Simulation summary

With DFT (r2SCAN), we obtain for MgNbPd4 (space group C2/m) a bulk resistivity times mean free path along the axis where the product is largest of 20.4 ×10⁻¹⁶ Ω m².
Calculations on Nb2 Pt1 Se6 (space group C2/m, No. 12) with r2SCAN+rVV10 yield a bulk resistivity times mean free path along the axis where the product is largest of 109 ×10⁻¹⁶ Ω m².
Calculations on Ge14Si15P3 (space group P1) with DFT (r2SCAN) yield a bulk resistivity times mean free path along the axis where the product is largest of 116 ×10⁻¹⁶ Ω m².
Calculations on Hg1 Sr4 Tl3 (space group I4/mmm, No. 139) with DFT (r2SCAN) yield a bulk resistivity times mean free path along the axis where the product is largest of 18.5 ×10⁻¹⁶ Ω m².